Simulation summary

Q: What does DFT-r2SCAN give for an O atom (bonded to 1 Ga and 2 Zn; 3.24 Å from the defect) at an O vacancy (charge +2; the missing O was bonded to 1 In, 1 Ga and 1 Zn; nearest metals Zn at 2.0 Å, In at 2.3 Å, Ga at 2.9 Å, Zn at 3.2 Å and Ga at 3.3 Å) in low-density amorphous InGaZnO4 (4.75 g/cm³) (remark: not checked against measurements; a learned potential made the glass; without the cell's charged background, about 0.2 eV higher per unit of positive charge; with the core hole its sign may differ)?
A: The initial-state O 1s core-level shift (CLS) from the mean O binding energy in the defect-free film is 0.04 eV and the ΔEB(O 1s, initial state) with respect to the same site in the defect-free cell is 0.01 eV.